| Crystal | Symmetry | System | Method | Remark | Result |
|---|---|---|---|---|---|
| CCH$_2$CH$_2$C on Ir(111) with 3.9 preadsorbed N atoms per nm² | - | periodic surface cell of 1.03 square nanometres | RPBE//rev-vdW-DF2 | the same calculation in rev-vdW-DF2 missed its lab check on clean surfaces | formation energy (against CH4(g) and H2(g)) 4.81 eV; change in adsorption energy from the clean surface (positive if weaker) 0.79 eV |
| Al3Sc | Pm-3m | randomly placed Ge atoms on Al sites, 2.9 per 100 lattice sites, or 4% of the Al sites, atoms at rest, averaged over directions | PBEsol + Kubo-Greenwood | over 15% unsure, as the sampled cells differ; the extrapolation to zero broadening is over 20% unsure | residual resistivity 5.5 μΩ cm; residual resistivity per defect concentration 1.9 μΩ cm per % of sites |
| gas-phase ligand-exchange reaction MoHF$_5$ + SiH$_4$ → MoH$_2$F$_4$ + SiH$_3$F | - | - | PW6B95-D3(BJ)//ωB97X-D3(BJ) | not checked against measurements; a lower saddle may exist | activation enthalpy at 298 K (from separated reactants, singlet path) 51.2 kJ/mol |
| tetragonal niobium trialuminide | I4/mmm | D0₂₂ lattice under equibiaxial tension in (100), out-of-plane stress relaxed | DFT-r2SCAN | past the first instability in r2SCAN | stiffness of the softest long-wavelength acoustic wave (at 10% biaxial strain) 25.0 GPa |